{"formula": "InHfTe2", "sg": "R-3m", "xc": "SevenNet-l3i5 (machine-learned potential)", "second-order elastic constant C44 [GPa]": 2.32, "polycrystalline Poisson's ratio ν (Hill average)": 0.293}
{"formula": "Ti2W5Ta", "sg": "I4/mmm", "xc": "PET-OMat-S (machine-learned potential)", "second-order elastic constant C44 [GPa]": 41.22, "polycrystalline Poisson's ratio ν (Hill average)": 0.398, "longitudinal wave velocity of the polycrystalline aggregate [km s⁻¹]": 4.345, "v_t (polycrystal) [km s⁻¹]": 1.787, "Debye temperature from elastic wave velocities [K]": 237.4}
{"formula": "Hf4N2AsSb", "sg": "P-6m2", "xc": "SevenNet-l3i5 (machine-learned potential)", "remark": "doubtful: it relaxed to a cell whose proportions differ from the given one's by over 8%", "second-order elastic constant C44 [GPa]": 50.03, "polycrystalline Poisson's ratio ν (Hill average)": 0.360, "longitudinal wave velocity of the polycrystalline aggregate [km s⁻¹]": 4.414, "v_t (polycrystal) [km s⁻¹]": 2.064, "Debye temperature from elastic wave velocities [K]": 274.3}
{"formula": "Hg5S4Te", "sg": "R3m", "xc": "PET-MAD-S 1.6 (machine-learned potential)", "second-order elastic constant C44 [GPa]": 10.68, "polycrystalline Poisson's ratio ν (Hill average)": 0.379, "longitudinal wave velocity of the polycrystalline aggregate [km s⁻¹]": 2.991, "v_t (polycrystal) [km s⁻¹]": 1.322, "Debye temperature from elastic wave velocities [K]": 146.6}
{"formula": "Ca2MgNAs", "sg": "P4/mmm", "xc": "PET-OMAD-S (machine-learned potential)", "second-order elastic constant C44 [GPa]": 65.22, "polycrystalline Poisson's ratio ν (Hill average)": 0.182, "longitudinal wave velocity of the polycrystalline aggregate [km s⁻¹]": 6.664, "v_t (polycrystal) [km s⁻¹]": 4.155, "Debye temperature from elastic wave velocities [K]": 512.3}
{"formula": "AlIn4P3As2", "sg": "R3m", "xc": "PET-MAD-S 1.6 (machine-learned potential)", "second-order elastic constant C44 [GPa]": 26.60, "polycrystalline Poisson's ratio ν (Hill average)": 0.296, "hardness (Vickers, empirical estimate) [GPa]": 4.569, "longitudinal wave velocity of the polycrystalline aggregate [km s⁻¹]": 4.702, "v_t (polycrystal) [km s⁻¹]": 2.533, "Debye temperature from elastic wave velocities [K]": 285.4}
{"formula": "GaMnHf", "sg": "I4mm", "xc": "DFT-LDA", "second-order elastic constant C44 [GPa]": 78.35, "polycrystalline Poisson's ratio ν (Hill average)": 0.319, "longitudinal wave velocity of the polycrystalline aggregate [km s⁻¹]": 4.837, "v_t (polycrystal) [km s⁻¹]": 2.496, "Debye temperature from elastic wave velocities [K]": 340.3}
{"formula": "AlIn2Sc2N5", "sg": "R-3m", "xc": "MACE-MPA-0 (machine-learned potential)", "second-order elastic constant C44 [GPa]": 100.9, "polycrystalline Poisson's ratio ν (Hill average)": 0.264, "longitudinal wave velocity of the polycrystalline aggregate [km s⁻¹]": 7.575, "v_t (polycrystal) [km s⁻¹]": 4.287, "Debye temperature from elastic wave velocities [K]": 629.7}
{"formula": "InHgPSe", "sg": "R3m", "xc": "PET-OMAD-S (machine-learned potential)", "second-order elastic constant C44 [GPa]": 19.15, "polycrystalline Poisson's ratio ν (Hill average)": 0.324, "longitudinal wave velocity of the polycrystalline aggregate [km s⁻¹]": 3.624, "v_t (polycrystal) [km s⁻¹]": 1.848, "Debye temperature from elastic wave velocities [K]": 205.9}
{"formula": "Cd2GeSiSb4", "sg": "I-4", "xc": "PET-MAD-S 1.6 (machine-learned potential)", "second-order elastic constant C44 [GPa]": 30.04, "polycrystalline Poisson's ratio ν (Hill average)": 0.290, "longitudinal wave velocity of the polycrystalline aggregate [km s⁻¹]": 3.787, "v_t (polycrystal) [km s⁻¹]": 2.058, "Debye temperature from elastic wave velocities [K]": 218.0}
{"formula": "AlBa2O3Cl", "sg": "P4/nmm", "xc": "MACE-MPA-0 (machine-learned potential)", "second-order elastic constant C44 [GPa]": 30.38, "polycrystalline Poisson's ratio ν (Hill average)": 0.243, "longitudinal wave velocity of the polycrystalline aggregate [km s⁻¹]": 4.407, "v_t (polycrystal) [km s⁻¹]": 2.568, "Debye temperature from elastic wave velocities [K]": 324.2}
{"formula": "GaKGeSe4", "sg": "I-4", "xc": "hybrid DFT (HSE06)", "second-order elastic constant C44 [GPa]": 10.91, "frequency of the highest optical mode at Γ in the computed cell [cm-1]": 280.1, "polycrystalline Poisson's ratio ν (Hill average)": 0.262, "longitudinal wave velocity of the polycrystalline aggregate [km s⁻¹]": 2.995, "v_t (polycrystal) [km s⁻¹]": 1.702, "Debye temperature from elastic wave velocities [K]": 180.5}
{"formula": "Sn2NbTiAs2", "sg": "P4mm", "xc": "SevenNet-0 (machine-learned potential)", "second-order elastic constant C44 [GPa]": 20.60, "polycrystalline Poisson's ratio ν (Hill average)": 0.355, "longitudinal wave velocity of the polycrystalline aggregate [km s⁻¹]": 4.646, "v_t (polycrystal) [km s⁻¹]": 2.204, "Debye temperature from elastic wave velocities [K]": 273.4}
{"formula": "Cu2AlTi", "sg": "P4/nmm", "xc": "MACE-MPA-0 (machine-learned potential)", "second-order elastic constant C44 [GPa]": 94.53, "polycrystalline Poisson's ratio ν (Hill average)": 0.334, "longitudinal wave velocity of the polycrystalline aggregate [km s⁻¹]": 5.724, "v_t (polycrystal) [km s⁻¹]": 2.860, "Debye temperature from elastic wave velocities [K]": 397.3}
{"formula": "Cd4S2SeTe", "sg": "I-4", "xc": "Stillinger-Weber (force field)", "second-order elastic constant C44 [GPa]": 36.29, "polycrystalline Poisson's ratio ν (Hill average)": 0.255, "longitudinal wave velocity of the polycrystalline aggregate [km s⁻¹]": 4.221, "v_t (polycrystal) [km s⁻¹]": 2.422, "Debye temperature from elastic wave velocities [K]": 264.9}
{"formula": "PdNbGe", "sg": "P63mc", "xc": "PET-MAD-S 1.6 (machine-learned potential)", "second-order elastic constant C44 [GPa]": 66.94, "polycrystalline Poisson's ratio ν (Hill average)": 0.353, "longitudinal wave velocity of the polycrystalline aggregate [km s⁻¹]": 4.902, "v_t (polycrystal) [km s⁻¹]": 2.337, "Debye temperature from elastic wave velocities [K]": 309.7}